The reaction Ni(NMe2)* + Cl* + HNMe2(g) → Ni(NMe2)2* + HCl(g) at the added Ni atom (originally bonded to 4 Cl) on NiCl$_{2}$(10$\bar{1}$4) with a single NiCl$_{2}$ unit added (surface unit cell of 1.44 nm²) was studied in rev-vdW-DF2//r2SCAN+rVV10 (remark: not checked against measurements; its electronic state is in doubt), where its ΔE of ligand uptake equals 0.34 eV.